First-principles data

With r²SCAN+D3(BJ), we obtain for an isolated sheet of HfSSe (space group C2/m, No. 12) (3 layers thick) a mean nearest-neighbour (NN) spacing of 2.577 Å, a thickness between the outermost atoms of 15.44 Å and an average layer spacing d_avg of 6.119 Å.
With PBE+D3(BJ), we obtain for an isolated sheet of HfSnS₂Se₂ (space group Pm, No. 6) (layer count 1) a mean nearest-neighbour (NN) spacing of 2.581 Å, a thickness between the outermost atoms of 3.106 Å, a lattice constant a of 3.682 Å and a lattice parameter b of 6.528 Å.